First-principles data

Within r2SCAN ΔSCF on r2SCAN+rVV10 geometries, a Si atom (in Br2Si; bonded to 2 Br, and to Co and Si of the surface) of reacted SiBr4 (split into Br2Si (on Co and Si) and 2 × Br (on Co and Si)) on bare CoSi2(111), ending in a Si-Co-Si trilayer (coverage 0.91 per nm²) (remark: not checked against measurements; other products may be lower) is found to have a Si 2p3/2 BE shift from Si with 4 bonded Br neighbors in SiBr4 vapor (WF of the adsorbate-free surface added) of -3.81 eV, a silicon 2p3/2 chemical shift (initial-state part, relative to silicon bonded to 4 Br in SiBr4 vapour, after adding the work function of the surface without adsorbates) of -0.94 eV and a final-state (FS) term of the Si 2p3/2 CLS (ref. Si bound to 4 Br in SiBr4 gas, adsorbate-free surface WF added) of -2.87 eV. A Si atom (bonded to 4 H) of intact adsorbed SiH4 on AlN(0001), with three F for every four top Al atoms (coverage 1.00 per nm²) was studied in r2SCAN ΔSCF on r2SCAN+rVV10 geometries (remark: not checked against measurements; the slab has an unscreened polarization field; a bond of the surface opens), where its Si 2p3/2 BE shift from Si with 4 bonded H neighbors in SiH4 vapor equals -0.02 eV, its ΔBE_initial(Si 2p3/2) vs. Si bonded to 4 H in SiH4(g) equals 1.43 eV and its final-state relaxation contribution to the Si 2p3/2 chemical shift from silicon bonded to 4 hydrogen atoms in the free SiH4 molecule equals -1.45 eV. A Si atom (in SiH2; bonded to 2 H, and to 3 Al of the surface) of the adsorbed product of the step SiH2Cl* → SiH2* + Cl* (earlier: SiH2Cl2 dissociates at its bond to Cl) on bare Al(111) (coverage 0.91 per nm²) was studied in r2SCAN ΔSCF on r2SCAN+rVV10 geometries (remark: not checked against measurements; the product may have lower forms), where its vacuum-referenced Si 2p3/2 binding-energy shift (work function of the adsorbate-free surface added) vs. gas-phase SiH2Cl2 (Si bonded to 2 H and 2 Cl) equals -5.54 eV, its Si 2p3/2 core-level shift excluding final-state screening (vs. Si coordinated to 2 H and 2 Cl in SiH2Cl2 gas, adsorbate-free substrate work function added) equals -1.78 eV and its final-state (screening) part of the Si 2p3/2 shift (relative to Si bonded to 2 H and 2 Cl in gaseous SiH2Cl2, after adding the adsorbate-free surface's work function) equals -3.76 eV. Within PBEsol ΔSCF on r2SCAN+rVV10 geometries, a Si atom (bonded to 4 H) of intact adsorbed SiH4 on fluorinated (001) surface of monoclinic HfO2 with a bridging F coverage of 7.6 nm⁻² (surface coverage 0.95 nm⁻²) (remark: not checked against measurements; one of several forms of this termination; the surface is metastable, as it has a lower form) is found to have a Si 2p3/2 BE shift from Si with 4 bonded H neighbors in SiH4 vapor of -0.37 eV. Within PBEsol ΔSCF on r2SCAN+rVV10 geometries, a Si atom (bonded to 2 Cl, and to 4 W of the surface) of intact adsorbed SiH2Cl2 on clean W(110) (surface coverage 0.88 nm⁻²) (remark: not checked against measurements; at best metastable, as a reacted form is lower) is found to have a vacuum-referenced Si 2p3/2 binding-energy shift (work function of the adsorbate-free surface added) vs. gas-phase SiH2Cl2 (Si bonded to 2 H and 2 Cl) of -2.76 eV. A Si atom (in SiH; bonded to H, and to 4 Ta of the surface) of reacted SiH2Cl2 (split into SiH (on Ta), H (on Ta) and 2 × Cl (on Ta)) on clean Ta(110) (surface coverage 0.81 nm⁻²) was studied in RPBE ΔSCF on r2SCAN+rVV10 geometries (remark: not checked against measurements; other products may be lower), where its vacuum-referenced Si 2p3/2 binding-energy shift (work function of the adsorbate-free surface added) vs. gas-phase SiH2Cl2 (Si bonded to 2 H and 2 Cl) equals -5.76 eV. A Si atom (bonded to 2 H and 2 N) of intact adsorbed SiH2(NEt2)2 on clean Ru(0001) (surface coverage 0.63 nm⁻²) was studied in RPBE ΔSCF on r2SCAN+rVV10 geometries (remark: not checked against measurements; at best metastable, as a reacted form is lower; a charge-transfer final state, so the main line may lie higher), where its core-level Si 2p3/2 binding-energy shift (relative to Si bonded to 2 H and 2 N in gaseous SiH2(NEt2)2, after adding the adsorbate-free surface's work function) equals -0.05 eV. A Si atom (in H3O2Si; bonded to 2 H and O, and to O of the surface) of the adsorbed product of the step O-SiH3* + H2O2 → O-SiH2(OOH)* + H2 (earlier: SiH3(NiPr2) binds at O-H and loses NiPr2 as HNiPr2) on silanol-terminated SiO2 (α-cristobalite, (101) face) with 4.9 single ≡Si–OH sites per nm² (surface coverage 0.61 nm⁻²) was studied in HSE06 ΔSCF on r2SCAN+rVV10 geometries (remark: not checked against measurements; the product may have lower forms), where its Si 2p3/2 XPS chemical shift vs. the Si atom bonded to 3 H and N in the free SiH3(NiPr2) molecule equals 1.41 eV.